compound & symmetry & case & method & distance between Na and its closest neighboring atom at the core, charge -1 [Å] & Löwdin Q(Na), core site, charge state -1 [e] & distance from the dislocation core center to the most stable site, q = -1 [Å] & Voronoi excess volume, before segregation, of its most favourable core site at charge -1 [%] \\
\hline
zinc monoxide & P63mc & Na_Zn at the perfect basal screw dislocation, Burgers vector 1/3⟨11-20⟩, line along ⟨11-20⟩, core structure: shuffle set, in the middle of a six-membered ring, one defect per 12.9 Å of line & r²SCAN & 2.23 & 0.68 & 1.2 & -0.4 \\